Simulation summary

Within a mean-field microkinetic model on optB88-vdW//rev-vdW-DF2 (worse than guessing on published processes), thermal ALD of Ir on Ir(211) from Ir(C2H4)2(acac), then O3 (doses: 10 Pa for 2 s then 100 Pa for 10 s, with 5 s purges, acac: acetylacetonate) (remark: this model missed its lab check; every site acts as a step edge in the model; the model has no sink for the precursor's carbon, so any that stays limits growth; crowding rests on a rough rule; no growth of Ir, with solid IrO2 favoured; that may be false, as this functional puts deposition too far uphill) is found to have a net Ir deposition per ALD cycle at 100 °C of 0.00 atoms/nm² and a net Ir deposition per ALD cycle at 200 °C of 0.12 atoms/nm².